First-principles data

| Crystal | System | Method | Remark | Reaction energy to the fully separated products, referenced to the separated reactants [eV] |
|---|---|---|---|---|
| OH-terminated amorphous HfO2 (6.7 OH nm⁻²) | reaction [C3H4F3S]* + HfCl4 → Cl* + [C3H4F3S]HfCl3 at a full inhibitor layer of CF3C2H4SH (bound by CF3C2H4SH + OH* → C3H4SF3* + H2O; 3.3 per nm²), less one molecule per cell,, cell footprint 1.19 nm² | r2SCAN+rVV10 | not checked against measurements; one patch of a glass that a learned potential made | 0.66 |